- TiCu2Al4 [R3m], Sc substituting for Ti, 1 in 4: DFT (r2SCAN) lattice constant a 2.833 Å, lattice constant c 45.39 Å, mean distance from the doped site to its 12 nearest neighbours 2.867 Å, change in volume per atom 1.621 %
- IrRuO4 (110) [I41md, no. 109], 4.5 Å thick: DFT (r2SCAN) mean distance to the nearest neighbour 1.904 Å, distance between the film's outermost nuclei 4.013 Å, shortest distance between two atoms 1.873 Å
- Hg3Cd4SeTe6 [P1, no. 1]: GW (G₀W₀@HSE06) calculated widest gap near the Fermi level 0.613 eV, calculated gap between filled and empty levels 0.613 eV
- Sn4CuTi [P4/mcc, no. 124]: optPBE-vdW density of states within about 0.4 eV of the Fermi level 0.635 states/eV per atom
- InAu5Ge [P4/mmm, no. 123], Zn_In defect, 1 out of 4: DFT (r2SCAN) density of states within about 0.4 eV of the Fermi level 0.306 states/eV per atom
- K2RbTeH [P4/mmm, no. 123]: revPBE0 calculated widest gap near the Fermi level 4.104 eV, calculated gap between filled and empty levels 4.104 eV
- NiCoTa (100) [I4mm, no. 107], 7.8 Å thick: MVS (remark: doubtful) work function 4.07 eV
- CaO (10-11) [P63/mmc, no. 194], 8.3 Å thick: DFT (LDA) (remark: doubtful: it includes the strain energy of another functional's geometry) surface energy 1.32 J/m² [measured: CaO (Fm-3m): mean surface energy 1.31 J/m² (heat of solution)]
- TaY3O7 [P-1, no. 2], F_O defect (site 4 of 7), 1 out of 28: DFT (LDA) net spin moment of the cell 1 μB, largest spin moment on one atom 0.359 μB
- MnTiO4 (001) [P2/c, no. 13], 4.9 Å thick: PBEsol+DMFT (remark: not the ground state) largest lasting moment of a d shell in the paramagnet 2.883 μB, largest instantaneous moment of a d shell 3.100 μB
- Tl2MgCl4 (010) [C2/m, no. 12], 9.5 Å thick: DFT (PBEsol) calculated band gap 3.43 eV
- InZn3Pd4La2 [P-4m2, no. 115], neutral V_La defect, 30 atoms per supercell: hybrid DFT (HSE06) density of states within about 0.4 eV of the Fermi level 0.461 states/eV per atom
- Pd2LaMgGe2 (10-10) [P-3m1, no. 164], 7.5 Å thick: r2SCAN+SOC calculated band gap 0.00 eV
- TaCrC2 (110) [P4/mmm, no. 123], 10.8 Å thick: HISS (remark: doubtful: it includes the strain energy of another functional's geometry) surface energy 2.16 J/m²
- Sc6SbSe5 [C2/m, no. 12]: HSE12s calculated band gap 0.00 eV
- GaAgSc2 [P4/mmm, no. 123], neutral Ag_Sc defect, 32 atoms per supercell: hybrid DFT (HSE06) density of states within about 0.4 eV of the Fermi level 0.492 states/eV per atom